compound; space group; system; theory; remark; result
antiparallel bilayer of GaSe-type AlSe on SnS2 sliding from AbC AccA to AbC BaaB stacking; -; sites lettered from the bottom, anions in capitals, strained to a common lattice; rev-vdW-DF2; not checked against measurements; "lattice constant 3.716 Å; change in the electrostatic potential jump, upper minus lower vacuum -75.8 mV; switchable out-of-plane polarization P_2D (half the absolute change in dipole per area) 0.336 pC/m"
GaAlAs2:Si (P-4m2, 6.25% of As sites, [Si] = 1.4×10²¹ cm⁻³); -; ordered alloy, periodic array of neutral dopants, at the undoped r2SCAN lattice, no spin-orbit coupling; LAK on r2SCAN geometries; not checked against measurements; "ΔE on doping of the lowest split VBM level -0.669 eV; spectral weight of the lowest sublevel of the split valence band edge 8 %; ΔE on doping of the 2nd-lowest split VBM level 0.190 eV; spectral weight w of the second-lowest-lying state split from the VB edge 46 %; doping shift of the third-lowest level of the split valence-band edge 0.241 eV; weight of the third-lowest level split from the VBM 45 %"
β-Si3N4(10-10) with 4.5 NH2 and 4.5 NH per nm², after adsorbing 4.5 HF per nm²; -; 1.32 nm² cell; HSE06//r2SCAN+rVV10; -; change in the vacuum level from the unmodified surface, with potentials aligned deep in the slab 0.34 eV
bare monoclinic HfO2(001); -; etch step CH2F2(g) → CH2F (on 1 Hf and 1 O) + F (on 2 Hf), with the surface's Hf-O parted (CH2F2 breaking its C-F bond), 1.06 nm² cell; ωB97M-V//r2SCAN+rVV10; "not checked against measurements; the surface is metastable, as it has a lower form"; "energy of adsorption before the reaction step (negative if bound) -0.82 eV; ΔE_rxn (separated reactants → product) -3.50 eV"
magnesium and tin co-doped AlN, rocksalt phase, at 8.33% and 8.33% of the cation sites, respectively; -; stress-free, one quasi-random Al40Mg4Sn4N48 cell; r2SCAN+rVV10; -; "average QTAIM atomic charge of Al 2.54 e; average QTAIM atomic charge of Sn 2.28 e; average QTAIM atomic charge of Mg 1.72 e; average QTAIM atomic charge of N -2.45 e"
Mo atom dissolved interstitially in amorphous WO3; -; charge +6, Fermi level at mid-gap, mean over cells' lowest sites; r2SCAN+rVV10 on r2SCAN geometries; "not checked against measurements; a learned potential made the glass; the glass settled further in some cells"; "incorporation energy with respect to bulk Mo -7.24 eV; solution energy relative to a free Mo atom -13.23 eV"
Langmuir–Hinshelwood step H2O* + Cl* → HCl* + OH* on the (111) surface of Ir precovered with 7.8 Cl per nm²; -; 1.03 nm² cell; optB88-vdW//rev-vdW-DF2; "the same calculation in rev-vdW-DF2 missed its lab check on clean surfaces' barriers; the layer rearranges into a higher form than its reference, and a lower one may exist; the barrier may be too high, as the path starts above the reactants' lowest state; the search may have missed a lower arrangement of the layer"; "E_act vs. separately adsorbed reactants 1.28 eV; reverse activation barrier from the separately adsorbed products 0.13 eV"
(101) surface of α-cristobalite SiO2 with 4.9 fluorine atoms per square nanometer; -; "etch step (*O)2SiF2 + CF3(g) → (*O)SiF2• + *OCF3 (CF3• breaking the Si-O back bond, from the O side; once the site has reacted with 1 HF), 1.63 nm² cell"; r2SCAN+rVV10; "other bonds change too; charges from the smooth valence density"; total Bader charge Q of the gas-derived atoms in the TS structure -0.16 e
alpha-Al2O3; R-3c; germanium replacing aluminum adjacent to silicon replacing aluminum, charge -1, spin 1/2, about C3 symmetry, nucleus: Ge with 3 O at 2.04 Å, part of the defect and with the most spin; PBEsol on HSE06 geometries; this charge is never the stable one; "⁷³Ge NQCC (eQV_zz/h) 137 MHz; Voronoi spin population of the atom 0.523 electrons"
Mo atom dissolved interstitially in amorphous GeS2; -; charge +1, Fermi level at mid-gap, mean over cells' lowest sites; DD-PBE0 on r2SCAN geometries; "not checked against measurements; a learned potential made the glass; the guest binds to a flaw of the glass in some cells"; solution energy relative to a free Mo atom -5.25 eV
CH3OH adsorbed on the MeCp-precovered Rh(111) surface (1.9 MeCp/nm²); -; 1.57 nm² cell; optB88-vdW//rev-vdW-DF2; the same calculation in rev-vdW-DF2 missed its lab check on clean surfaces; surface binding energy of the adsorbate, Eb (negative if bound) -0.59 eV
gas-phase formation of GeCl(OH)3 and HCl from GeCl2(OH)2 and H2O by protonolysis; -; -; transition-state theory with Eckart tunneling on ωB97M-V//ωB97X-D3(BJ); "this method missed its lab check on rates; part of the path wasn't followed, so the barrier may be higher"; "log10(k∞/k_coll) at 100 °C -12.4; log10(k∞/k_coll) at 200 °C -11.0; log10(k∞/k_coll) at 300 °C -10.0; log10(k∞/k_coll) at 400 °C -9.3"
amorphous 5:1:6 indium-gallium-zinc oxide; -; "O atom (bonded to 1 In, 1 Ga and 2 Zn; 2.63 Å from the defect) at an O vacancy (charge 0; the missing O was bonded to 1 In, 1 Ga and 2 Zn; nearest metals Ga at 1.4 Å, Zn at 1.6 Å, Zn at 1.7 Å, In at 2.7 Å and Zn at 3.3 Å)"; LAK on r2SCAN geometries; "such values missed their lab check; a learned potential made the glass"; C_Q(¹⁷O) -2.45 MHz
one Sc atom on a substrate-free GaSe single layer with an isolated Se vacancy in the uppermost Se plane; -; -; HSE06+rVV10 on r2SCAN+rVV10 geometries; "the same calculation in r2SCAN+rVV10 missed its lab check; a lower state that displaces an atom of the sheet isn't counted"; "Eb at the lowest-energy site, relative to the free atom (positive = bound) 3.62 eV; energy of the most strongly bound site measured from the adatom state on the pristine sheet -1.43 eV"
amorphous 2:1:1 indium-gallium-zinc oxide; -; "O atom (bonded to 2 In and 1 Ga; 2.97 Å from the defect) at an O vacancy with one H 3.7 Å away (charge -1; as H on metal; the missing O was bonded to 1 In, 1 Ga and 1 Zn; the metals nearest to the vacant site are In at 2.2 Å, In at 2.6 Å, Ga at 3.3 Å, Zn at 3.6 Å and Ga at 3.8 Å)"; LAK on r2SCAN geometries; "such values missed their lab check; a learned potential made the glass; it may ionize in a larger cell; metals trap two of the electrons, and in HSE06 such forms are almost never as stable as charge +1; includes a lasting rearrangement of the glass"; C_Q(¹⁷O) 5.26 MHz
HfB2; P6/mmm; W_i migration; r2SCAN; -; "local magnetic moment on W in the most stable configuration 0 μB; defect-induced volume change upon relaxation, lowest-energy state 31.8 Å3; shortest W-B distance in the lowest-energy state 1.98 Å; shortest W-Hf distance in the lowest-energy state 2.50 Å"
clean Si0.5Ge0.5(100)-p(2×2) with buckled dimers; -; "surface Si atom (bonded to Si and 2 Ge, and to F of the adsorbate; 0.5 Å below the adsorbate-free surface's top heavy atom) beside reacted F2 (split into 2 × F (on Si)), coverage 0.82 per nm²"; r2SCAN ΔSCF on r2SCAN+rVV10 geometries; "one random arrangement of the alloy; other products may be lower"; "Si 2p3/2 core ionization energy (relative to the vacuum level of the surface with no adsorbate, calibrated using one experimental peak) 105.30 eV; Si 2p3/2 relative binding energy (substrate line set to zero) 1.09 eV; initial-state Si 2p3/2 chemical shift referenced to the substrate signal 0.78 eV; Si 2p3/2 XPS shift due to final-state effects, measured from the substrate's own peak 0.31 eV"
Ru(acac)2(CO)2 adsorbed on Ru(10-15); -; acac: acetylacetonate; rev-vdW-DF2; some starts fell apart, so it may be short-lived; longest Ru-C bond length in the adsorbate 2.12 Å
GaN; P6_3mc; (10-10) cleavage with H occupying interstitial sites on the fracture plane, wurtzite structure, 6.04 H per nm² or 1 per primitive cell of the plane, neutral cell, cut between atomic planes 1.84 Å apart, with Ga and N outermost on both sides; r2SCAN; -; "unrelaxed separation energy at an opening displacement of 0.25 Å 0.260 J m-2; unrelaxed separation energy at an opening displacement of 0.45 Å 0.642 J m-2; unrelaxed separation energy at an opening displacement of 0.65 Å 1.025 J m-2; unrelaxed separation energy at an opening displacement of 0.9 Å 1.385 J m-2; unrelaxed separation energy at an opening displacement of 1.4 Å 1.602 J m-2; unrelaxed separation energy at an opening displacement of 2.2 Å 1.649 J m-2"
bilayer with ZrSe2 below and ZrSSe above, AbC CaB stacking, ZrSSe layered S-Zr-Se from the bottom; -; sites lettered from the bottom, anions in capitals, strained to a common lattice; r2SCAN+rVV10; not checked against measurements; "total energy referenced to the AbC AbC stacking order 79.06 meV per unit cell; vdW gap d_vdW (atomic plane to atomic plane) 3.627 Å; electrostatic potential step Δφ across the slab (vacuum above minus below) -80.7 mV"
interstitial H near the interface of HfO2/SiO2 on Si(001); -; 4.8 Å into the amorphous HfO2 from interface 2, the first interface of SiO2 with HfO2, bonded to 1 O at charge +1, bonded to 3 Hf at charge -1; HSE06; one site in one model; "net spin polarization N↑ − N↓ in charge state +1 0.00 μB; H–O bond length, the shortest bond of the H atom, in charge state +1 0.979 Å; net atomic charge on the H atom from IAO population analysis, charge state +1 0.38 e"
2H polytype of MoSe2 (P63/mmc) with oxygen replacing 6.25% of the selenium (2.0×10²¹ dopant atoms per cm³); -; bulk layered crystal, periodic array of neutral dopants, at the undoped r2SCAN+rVV10 lattice, no spin-orbit coupling; HSE06 on r2SCAN+rVV10 geometries; "this method missed its lab check; other states lie between the host-like edges"; computed doping-induced band gap change between the host-like band edges -0.029 eV
O vacancy with 2 N in place of 2 O beside it near the interface of amorphous Al2O3 on β-Ga2O3(-201); -; 1.1 Å into the amorphous Al2O3 from interface 1; HSE06; "one site in one model; one charge is only metastable; the glass itself may hold the carrier; involves a charge at which two N have bonded as N2 or its anion; the defect moves or rebonds away from this site; includes a wider rearrangement of the stack; this method missed its lab check"; "E(+4/+2) − EV(β-Ga2O3) 0.61 eV; E(+3/+2) − EV(β-Ga2O3) 0.32 eV"
germanium (100)-(2×1) with a single hydrogen on each dimer atom, after adsorbing 1.6 HF per square nanometre; -; removal of one surface atom as GeF2(g), 1.28 nm² cell; RPBE//r2SCAN+rVV10; "not checked against measurements; a rebuilt layer, which a real surface needn't reach; an upper bound"; energy required for removal at the least strongly held site found, any ligands being taken from the surface 1.18 eV
SiO2 on Si0.75Ge0.25(110) strained to Si; -; "O atom (bonded to 1 Si at 1.60 Å and 1 P at 1.60 Å with an angle of 148°; bonded to the added P; 3.0 Å into the amorphous SiO2 from the interface) at a Si dangling bond (backed by three O) with P in place of the Si (charge 0; 4.3 Å into the amorphous SiO2 from the interface) in a stack"; HSE06; one small model of the interface; IAO atomic charge of oxygen in the electronic ground state -0.87 e
amorphous In-Zn oxide (In:Zn = 1:3); -; "Zn atom (bonded to 4 O; 3.68 Å from the defect) at an O vacancy (charge +2; the missing O was bonded to 2 In and 1 Zn; nearest metals In at 2.4 Å, In at 2.4 Å, Zn at 2.7 Å, Zn at 3.0 Å and Zn at 3.4 Å)"; HSE06 on r2SCAN geometries; "such values missed their lab check; a learned potential made the glass"; ⁶⁷Zn quadrupole coupling C_Q (eQV_zz/h) -16.5 MHz
the transition state for diffusion of N into the Al/Ni-terminated NiAl(110) surface; -; the most weakly bound atom of an adsorbed layer of 10.0 N atoms/nm² (7 per cell), with the others left on the surface, between its most stable site up to 2.15 Å deep and that 2.15 to 4.3 Å deep; rev-vdW-DF2; the layer reconstructs the surface, and other reconstructions may be lower; "z(N) − z(top atoms of clean surface) -1.93 Å; nearest-neighbor N–Ni distance 1.85 Å; nearest-neighbor N–Al distance 1.91 Å; d(N–N) to the nearest other atom of the adlayer 3.28 Å; net Bader charge of N -1.96 e"
neutral Si–O bond hydrolysis in Si(OSiH3)F2–OSiH3 (SiO2 cluster model) in water; -; no further explicit waters, etchant at 1 mol/L, direct path with no adduct; LC-ωPBE-D3(BJ)/SMD//B3LYP-D4; this method missed its lab check; "Gibbs free energy of the reactant complex relative to the separated reactants at 25 °C 17.0 kJ mol⁻¹; ΔG(TS) relative to separated reactants (Si–O formation, Si–O scission, H transfer, 25 °C) 124.4 kJ mol⁻¹; G(product complex) − G(separated reactants) at 25 °C 29.1 kJ mol⁻¹"
a single In adatom on Ag(111); -; -; r2SCAN+rVV10; -; "shortest interatomic distance to Ag at the equilibrium adsorption site (lowest in energy) 2.87 Å; adatom height at the lowest-energy site, relative to the outermost atom of the clean surface 2.30 Å; Bader charge q in the most favorable site 0.40 e; adatom spin moment magnitude (Hirshfeld) at the preferred adsorption site 0.00 μB; ΔE(hcp − fcc) 0.014 eV"
oxygen vacancy with an added hydrogen atom near the interface of SiO2 deposited on the polar faces of GaN; -; 2.5 Å into the amorphous SiO2 from interface 1, the Ga face, (0001), of GaN against SiO2; HSE06; "one site in one model; the passivant doesn't stay bonded at the defect; not checked against measurements"; "binding energy Eb referenced to an isolated H atom, positive for a bound state, with the defect charge unchanged at +1 4.03 eV; E_bind(H) (isolated-atom reference, exothermic positive, EF = E_CBM of GaN) 2.83 eV"
amorphous In-Zn mixed oxide with a molar In-to-Zn ratio of 1:2; -; "O atom (bonded to 1 In and 3 Zn; 2.26 Å from the defect) at an O vacancy (charge +2; the missing O was bonded to 2 In and 2 Zn; nearest metals In at 2.4 Å, Zn at 2.5 Å, Zn at 2.7 Å, In at 2.8 Å and Zn at 2.9 Å)"; r2SCAN; "such values missed their lab check; a learned potential made the glass; includes a lasting rearrangement of the glass"; "C_Q(¹⁷O) -1.84 MHz; asymmetry parameter of the nuclear quadrupole interaction 0.40"
polar orthorhombic (Pca21) Hf0.5Zr0.5O2 with Sc on 3.12% of the cation sites and H on 1.56% of the anion sites; -; stress-free, one quasi-random Zr16Hf15ScO63H cell, uniform polarization reversal through the tetragonal structure; r2SCAN+rVV10; -; "cell volume per cation at the saddle point 33.49 Å3; computed energy gap (at the transition state) 4.67 eV"